Simulation summary

Formula  Symmetry  Method  Remark  Result
Y6CoS5  C2/m  r2SCAN meta-GGA  -  elastic constant C11 152 GPa; elastic constant C12 43.3 GPa; elastic constant C13 53.2 GPa; elastic constant C22 146 GPa; elastic constant C23 51.2 GPa; elastic constant C33 140 GPa
MgGa8Al2  P-1  r2SCAN meta-GGA  -  elastic constant C11 92.7 GPa; elastic constant C12 47.0 GPa; elastic constant C13 54.4 GPa; elastic constant C22 65.4 GPa; elastic constant C23 47.3 GPa; elastic constant C33 66.8 GPa
Al8FeSc2  No. 123  r2SCAN meta-GGA  -  elastic constant C11 200 GPa; elastic constant C12 34.6 GPa; elastic constant C13 51.3 GPa; elastic constant C33 191 GPa; elastic constant C44 82.7 GPa; elastic constant C66 72.9 GPa
K2O2  Cmce  r2SCAN meta-GGA  -  elastic constant C11 70.7 GPa; elastic constant C12 24.7 GPa; elastic constant C13 27.4 GPa; elastic constant C22 54.6 GPa; elastic constant C23 29.1 GPa; elastic constant C33 50.4 GPa
Rh2Co3Ca2B4  No. 69  r2SCAN meta-GGA  -  elastic constant C11 350 GPa; elastic constant C12 77.4 GPa; elastic constant C13 89.2 GPa; elastic constant C22 250 GPa; elastic constant C23 117 GPa; elastic constant C33 366 GPa
Zr2TiRh3  Immm  r2SCAN meta-GGA  -  elastic constant C11 255 GPa; elastic constant C12 151 GPa; elastic constant C13 117 GPa; elastic constant C22 271 GPa; elastic constant C23 157 GPa; elastic constant C33 266 GPa
CaBiO5P  No. 2  r2SCAN meta-GGA  -  elastic constant C44 38.8 GPa; elastic constant C55 34.9 GPa; elastic constant C66 35.0 GPa; elastic constant C14 1.3 GPa; elastic constant C15 -1.7 GPa; elastic constant C16 10.5 GPa
VAgP2Se6  No. 1  r²SCAN+rVV10  -  elastic constant C45 -0.7 GPa; elastic constant C46 0.8 GPa; elastic constant C56 0.1 GPa
NbLi2F6  No. 162  r2SCAN meta-GGA  -  elastic constant C11 96.1 GPa; elastic constant C12 41.1 GPa; elastic constant C13 46.1 GPa; elastic constant C33 126 GPa; elastic constant C44 44.3 GPa; elastic constant C15 -16.1 GPa
Ga5Pd2Mg  No. 71  r2SCAN meta-GGA  elastically unstable  elastic constant C11 77.9 GPa; elastic constant C12 67.5 GPa; elastic constant C13 84.8 GPa; elastic constant C22 158 GPa; elastic constant C23 71.7 GPa; elastic constant C33 154 GPa
Pd6MoTi  No. 25  r2SCAN meta-GGA  -  elastic constant C44 70.3 GPa; elastic constant C55 63.4 GPa; elastic constant C66 35.6 GPa
CoFe5Si2  No. 115  r2SCAN meta-GGA  -  elastic constant C11 337 GPa; elastic constant C12 56.5 GPa; elastic constant C13 163 GPa; elastic constant C33 248 GPa; elastic constant C44 147 GPa; elastic constant C66 31.1 GPa
Gd2Mn3Sb4S12  P-1  r2SCAN meta-GGA  -  elastic constant C44 27.5 GPa; elastic constant C55 21.4 GPa; elastic constant C66 27.8 GPa; elastic constant C14 1.7 GPa; elastic constant C15 -11.0 GPa; elastic constant C16 -4.5 GPa
GeSi15  No. 1  r2SCAN meta-GGA  -  elastic constant C11 176 GPa; elastic constant C12 54.1 GPa; elastic constant C13 56.5 GPa; elastic constant C22 196 GPa; elastic constant C23 36.0 GPa; elastic constant C33 194 GPa
Cu3SnP4O16  No. 6  r2SCAN meta-GGA  -  elastic constant C46 6.3 GPa
AlInNi6  No. 123  r2SCAN meta-GGA  -  elastic constant C11 250 GPa; elastic constant C12 154 GPa; elastic constant C13 156 GPa; elastic constant C33 243 GPa; elastic constant C44 123 GPa; elastic constant C66 128 GPa
InZnTi3  No. 12  r2SCAN meta-GGA  -  elastic constant C44 48.4 GPa; elastic constant C55 28.4 GPa; elastic constant C66 65.6 GPa; elastic constant C15 -14.9 GPa; elastic constant C25 40.8 GPa; elastic constant C35 -19.0 GPa
Ga2La4N  No. 12  r2SCAN meta-GGA  -  elastic constant C44 31.1 GPa; elastic constant C55 36.8 GPa; elastic constant C66 31.0 GPa; elastic constant C15 3.7 GPa; elastic constant C25 -0.8 GPa; elastic constant C35 5.4 GPa
WPt2Ag  P4/mmm  r2SCAN meta-GGA  -  elastic constant C11 398 GPa; elastic constant C12 105 GPa; elastic constant C13 154 GPa; elastic constant C33 286 GPa; elastic constant C44 86.8 GPa; elastic constant C66 68.9 GPa
Y3SbTe2  No. 164  r²SCAN+rVV10  -  elastic constant C11 111 GPa; elastic constant C12 35.9 GPa; elastic constant C13 54.1 GPa; elastic constant C33 91.4 GPa; elastic constant C44 56.0 GPa; elastic constant C14 26.7 GPa
MgCaSr  No. 107  r2SCAN meta-GGA  -  elastic constant C11 29.1 GPa; elastic constant C12 13.1 GPa; elastic constant C13 15.7 GPa; elastic constant C33 24.3 GPa; elastic constant C44 17.0 GPa; elastic constant C66 17.6 GPa
Ru2MgO8  No. 1  r²SCAN+rVV10  -  elastic constant C45 -0.7 GPa; elastic constant C46 -1.3 GPa; elastic constant C56 -5.5 GPa
TiHf5C5  No. 12  r2SCAN meta-GGA  -  elastic constant C46 1.1 GPa
LaMg4Pt  Pmma  r2SCAN meta-GGA  -  elastic constant C44 31.1 GPa; elastic constant C55 30.5 GPa; elastic constant C66 44.8 GPa
PtMn3  No. 139  r2SCAN meta-GGA  -  elastic constant C11 180 GPa; elastic constant C12 88.5 GPa; elastic constant C13 99.9 GPa; elastic constant C33 178 GPa; elastic constant C44 104 GPa; elastic constant C66 101 GPa
V3MgO6  No. 1  r²SCAN+U  -  elastic constant C44 74.5 GPa; elastic constant C55 78.5 GPa; elastic constant C66 56.5 GPa; elastic constant C14 29.6 GPa; elastic constant C15 21.4 GPa; elastic constant C16 -32.3 GPa
SnPd7  No. 225  r2SCAN meta-GGA  -  elastic constant C11 204 GPa; elastic constant C12 162 GPa; elastic constant C44 70.7 GPa
Rh5RuTi6  No. 71  r2SCAN meta-GGA  elastically unstable  elastic constant C11 297 GPa; elastic constant C12 169 GPa; elastic constant C13 168 GPa; elastic constant C22 278 GPa; elastic constant C23 160 GPa; elastic constant C33 264 GPa
Pd3Ta2Se8  No. 55  r2SCAN meta-GGA  -  elastic constant C44 8.4 GPa; elastic constant C55 12.4 GPa; elastic constant C66 26.4 GPa
BeCd4S5  No. 82  r2SCAN meta-GGA  -  elastic constant C16 9.1 GPa
CuPd2Cr  No. 123  r2SCAN meta-GGA  -  elastic constant C11 219 GPa; elastic constant C12 114 GPa; elastic constant C13 143 GPa; elastic constant C33 192 GPa; elastic constant C44 93.1 GPa; elastic constant C66 70.1 GPa
GaPtMg2  No. 194  r2SCAN meta-GGA  -  elastic constant C11 196 GPa; elastic constant C12 92.6 GPa; elastic constant C13 48.5 GPa; elastic constant C33 134 GPa; elastic constant C44 52.5 GPa